Simulation summary

CaGeIn2O6 (R3, no. 146) (R3 order with 80% unlike pairs) was studied in RPA@r2SCAN, where its energy per atom referenced to the R-3-ordered phase with 40% unlike pairs equals -36.45 meV/atom.